Computed values

DFT (PBEsol) predicts that the RuO2(110)-supported Ag_6 cluster (bare support) (most stable of the structures adsorbed flat) (remark: the slab's magnetism may be an artefact) has a shortest Ag-Ag bond length in the cluster of 2.57 angstrom, a shortest distance to a surface O atom of 2.17 angstrom, a net Bader charge of the cluster of 1.47 e, a Hirshfeld-partitioned net spin moment on the supported cluster of 0.0 μ_B and an adhesion energy of the cluster to the support, without cluster relaxation energy (positive = attractive) of 6.31 eV.